First-principles data

At the DFT (r2SCAN) level, K2CuSb in Cmcm shows a longest distance from Sb to its first shell of neighbours of 2.501 Å.
According to EAM (force field), monoclinic PtNiCu2 in C2/m, monoclinic has a bulk modulus of 179 GPa.